Computed values

When a (110) slab of Cu₃AuPd₂ (space group P4/mmm) (8.6 Å thick) is calculated with DFT-HSE06 (remark: doubtful: it includes the strain energy of another functional's geometry), the surface energy is 1.3 J/m².
We ran DFT-r2SCAN on a neutral vacancy on the Y sublattice (VY) (next to 3 Se and 3 Te) in Y₈PTe₄Se₃ (space group R3̄m) (32-atom cell, chemical potentials of the pure elements) and found that its formation energy is 0.8 eV.
When Cd substituting for In in InCuFe2Se4 (space group I-42m) (1 in 4) is calculated with DFT-HSE06 (remark: doubtful: the run may have ended in a false, metastable or unconverged electronic or spin state), the calculated widest gap near the Fermi level is 1.558 eV and the calculated gap between filled and empty levels is 0.000 eV.
When a neutral vacancy on the Zn sublattice (VZn) (site 6 of 7) in Zn₇CdO₈ (space group P3m1) (64-atom cell, chemical potentials of the pure elements) is calculated with PBEsol+D3 (remark: doubtful: it includes the strain energy of another functional's geometry), the formation energy is 6.1 eV.
When GaFe₅Ti₄ (space group P4/mmm) is calculated with DFT-PBEsol, the volume is 12 Å³ per atom.
We ran DFT-r2SCAN on CuSbS3 (space group C2/m) and found that its formation energy is -0.1 eV per atom.
When the (100) surface of Y4N3 (space group I4/mmm) (7.3 Å film) is calculated with DFT-HSE06, the work function is 2.0 eV.
When AlGa₂In₂N₅ (space group C2) is calculated with PET-OMat-S (machine-learned potential), the lowest optical phonon at the zone centre (negative if imaginary) is 138.1 cm⁻¹.